Simulation summary

- gas-phase ion-pair process e⁻ + Cd(OH)<sub>2</sub> → Cd(OH)⁺ + OH⁻ + e⁻: ωB97M-V//ωB97X-D3(BJ) (remark: not checked against measurements) thermochemical threshold energy at 0 K 10.08 eV
- gas-phase dissociative ionization e⁻ + SiMeF2 → SiF2 + CH3⁺ + 2 e⁻: B2GP-PLYP-D3(BJ)//ωB97X-D3(BJ) (remark: not checked against measurements) thermochemical threshold energy at 0 K 11.57 eV
- gas-phase reaction e + RhH(CO) → Rh(CO) + H⁺ + 2e: PBE0-D3(BJ)//ωB97X-D3(BJ) (remark: not checked against measurements) thermochemical threshold energy at 0 K 16.34 eV
- the gas-phase ion-pair formation e⁻ + ZnCl(OtBu) → ZnCl⁻ + OtBu⁺ (rearranged) + e⁻: B2GP-PLYP-D3(BJ)//ωB97X-D3(BJ) (remark: not checked against measurements) thermochemical threshold energy at 0 K 7.41 eV
- gas-phase dissociative electron attachment e⁻ + WCp(CO)2 → W(CO)2 + Cp⁻: ωB97M-V//ωB97X-D3(BJ) (remark: not checked against measurements; a ground state's spin is unsure) thermochemical threshold energy at 0 K 3.27 eV
- the gas-phase dissociative electron attachment e⁻ + PBr3 → PBr2 + Br⁻: CCSD(T)//ωB97X-D3(BJ) (remark: not checked against measurements) thermochemical threshold energy at 0 K -0.75 eV
- gas-phase negative-ion formation process OsBr + e⁻ → Br + Os⁻: r2SCAN-D4//ωB97X-D3(BJ) (remark: not checked against measurements; includes a large, rough spin-orbit shift) thermochemical threshold energy at 0 K 2.24 eV
- the gas-phase ion-pair formation e⁻ + MoCl3 → MoCl2⁺ + Cl⁻ + e⁻: PBE0-D3(BJ)//ωB97X-D3(BJ) (remark: not checked against measurements) thermochemical threshold energy at 0 K 9.07 eV
- gas-phase dissociative ionization e⁻ + Rh(hfac)(CO) → Rh(CO) + hfac⁺ (rearranged) + 2 e⁻, hfac: hexafluoroacetylacetonato: B2GP-PLYP-D3(BJ)//ωB97X-D3(BJ) (remark: not checked against measurements) thermochemical threshold energy at 0 K 13.74 eV
- C<sub>2</sub>F<sub>5</sub>⁺ formation from an isolated C<sub>4</sub>F<sub>10</sub> molecule (e⁻ + C<sub>4</sub>F<sub>10</sub> → C<sub>2</sub>F<sub>5</sub> + C<sub>2</sub>F<sub>5</sub>⁺ + 2e⁻), parent molecule: decafluorobutane: ωB97M-V//ωB97X-D3(BJ) thermochemical threshold energy at 0 K 12.91 eV
- gas-phase dissociative electron attachment e⁻ + Zn(allyl)2 → Zn(allyl) + allyl⁻: PBE0-D3(BJ)//ωB97X-D3(BJ) (remark: not checked against measurements) thermochemical threshold energy at 0 K 1.79 eV
- gas-phase DI channel e⁻ + MoF<sub>3</sub>Cl → 2e⁻ + MoF<sub>2</sub>Cl⁺ + F: PBE0-D3(BJ)//ωB97X-D3(BJ) (remark: not checked against measurements) thermochemical threshold energy at 0 K 13.74 eV
- gas-phase reaction e + SO<sub>2</sub>Cl → SO<sub>2</sub> + Cl⁺ + 2e: PBE0-D3(BJ)//ωB97X-D3(BJ) (remark: not checked against measurements) thermochemical threshold energy at 0 K 13.73 eV
- gas-phase DI channel e⁻ + GeOCl → 2e⁻ + GeO⁺ + Cl: r2SCAN-D4//ωB97X-D3(BJ) (remark: not checked against measurements) thermochemical threshold energy at 0 K 12.58 eV
- gas-phase reaction e + Ta(O)H → TaH + O⁺ + 2e: r2SCAN-D4//ωB97X-D3(BJ) (remark: not checked against measurements; includes a large, rough spin-orbit shift; a ground state's spin is unsure) thermochemical threshold energy at 0 K 21.97 eV
- polar dissociation of an isolated NH<sub>2</sub>Br molecule to NHBr⁺ and H⁻ by electron impact: PBE0-D3(BJ)//ωB97X-D3(BJ) (remark: not checked against measurements; a ground state's spin is unsure) thermochemical threshold energy at 0 K 13.33 eV